the gas-phase dissociative ionization e⁻ + TeCl(OiPr) → Te(OiPr)⁺ + Cl + 2 e⁻ | CCSD(T)//ωB97X-D3(BJ) (remark: not checked against measurements) | thermochemical threshold Eth(0 K) 10.77 eV
elementary step *Al(CH3)3Cl + *MoCl4 → *Al(CH3)2Cl + *Mo(CH3)Cl4 on the Mo(321) surface | r2SCAN+rVV10//rev-vdW-DF2 (remark: this method puts whole depositions too far uphill) | ΔE_rxn (species adsorbed separately) -0.17 eV
corundum (Al2O3), pair made of an interstitial hydrogen atom and a substitutional fluorine impurity at the oxygen site, in its lowest form at each charge | DFT (r2SCAN) (remark: not checked against measurements) | algebraically smallest eigenvalue of Pij, the elastic dipole tensor, in the 0 charge state (positive if the crystal expands) 4.2 eV | intermediate principal elastic dipole component, charge 0 (sign convention: positive = expansive) 7.5 eV | largest eigenvalue of the defect force-dipole tensor at charge 0 (positive when the defect expands the lattice) 14.9 eV
perovskite CaTiO3 with 2 Y for Ca and 2 Al for Ti in 8 formula units, one quasi-random cell, stress-free, space group P1, pseudocubic axes a ≤ b ≤ c | r2SCAN+rVV10 (remark: this method missed its lab check; the perovskite cell's tilts and polarity may come from its cation order; the cell is polar, so this may be a frozen ferroelectric's response) | soft-mode frequency (E ∥ a) 119 cm^-1 | frequency of the b-polarised soft phonon 127 cm^-1 | ω_soft (E ∥ c) 127 cm^-1 | proportion of the ionic dielectric response along a arising from the soft phonon 0.23 | soft-mode share of the b-axis lattice permittivity 0.20 | fraction of the c-axis ionic permittivity due to the soft mode 0.12
InGaZnO4 in a low-density amorphous state at 5.53 g/cm³, O atom (neighbours Ga at 1.82 Å (which has 4 O), Zn at 1.94 Å (4 O), In at 2.13 Å (4 O); 2.93 Å from the defect) at an O vacancy holding one H (charge -1; as H on metal; the missing O was bonded to 1 In and 2 Ga; nearest metals Ga at 1.6 Å, In at 2.1 Å, Ga at 2.5 Å, Zn at 3.4 Å and In at 3.5 Å) | LAK on r2SCAN geometries (remark: such values missed their lab check; a learned potential made the glass; metals trap two of the electrons, and in HSE06 such forms are almost never as stable as charge +1; includes a lasting rearrangement of the glass) | nuclear quadrupole coupling constant C_Q of ¹⁷O 5.39 MHz | ηQ 0.41
Rb3Cu8S6 in C2/m, r2SCAN structure, axes b < c < a | PBEsol + Boltzmann transport with a constant mean free path (remark: the same calculation in r2SCAN missed its lab check; so anisotropic that a polycrystal's value can lie far from the mean) | orientation-averaged normal Hall coefficient at 295 K (low field, negative for n-type conduction) -1.40 ×10⁻¹⁰ m³/C
amorphous Si3N4 with 4.3 NH2 and 4.3 NH per nm², MoCl5 adsorbed on a full inhibitor layer of methanesulfonic acid (bound by MeSO3H + NH2* → CH3SO3* + NH3; 3.4 per nm²), 1.16 nm² cell | transition-state theory on HSE06-D3(BJ)//r2SCAN+rVV10 (remark: not checked against measurements; one patch of a glass that a learned potential made; the slab has a lower form; with estimated vibrations) | 250 °C rate constant for desorption as the intact molecule, as log10(k/s⁻¹) 11.0 | 400 °C rate constant for desorption as the intact molecule, as log10(k/s⁻¹) 12.8
wurtzite GaN with In on 33.3% of the cation sites, (0001) film at +2% biaxial strain, one quasi-random Ga32In16N48 cell, single domain | DFT (r2SCAN) (remark: not checked against measurements) | piezoelectric tensor element e33 1.20 C m⁻² | piezoelectric tensor element e31 -0.29 C m⁻² | piezoelectric tensor element e15 -0.23 C m⁻² | effective thin-film piezoelectric coefficient e31,f -0.66 C m⁻²
bixbyite In2O3 in Ia-3, substitutional scandium impurity at the indium site, in its lowest form at each charge | DFT (r2SCAN) (remark: not checked against measurements) | algebraically smallest eigenvalue of Pij, the elastic dipole tensor, in the 0 charge state (positive if the crystal expands) -3.3 eV | intermediate principal elastic dipole component, charge 0 (sign convention: positive = expansive) -2.9 eV | largest eigenvalue of the defect force-dipole tensor at charge 0 (positive when the defect expands the lattice) -2.7 eV
amorphous In-Ga-Zn-O (In:Ga:Zn = 5:1:3), In atom (bonded to 5 O; to 6 O without the defect; 2.45 Å from the defect) at an O vacancy (charge 0; the missing O was bonded to 3 In and 1 Zn; nearest metals Zn at 1.6 Å, In at 2.0 Å, In at 2.2 Å, In at 2.4 Å and In at 3.6 Å) | LAK on r2SCAN geometries (remark: such values missed their lab check, which had only other elements; a learned potential made the glass; it may ionize in a larger cell) | ¹¹⁵In quadrupolar coupling constant C_Q 167 MHz
gaseous PdF4, name: palladium tetrafluoride | CCSD(T)//ωB97X-D3(BJ) (remark: not checked against measurements; a large triples correction) | negative-ion vertical detachment energy 6.47 eV
Rh adatom on free-standing tetravacancy graphene (missing one C and its 3 nearest neighbours), where it lands | r2SCAN+rVV10 (remark: the spin state depends on the k-mesh) | Hirshfeld-partitioned spin magnetization on Rh 0.00 Bohr magnetons | total magnetisation 0 Bohr magnetons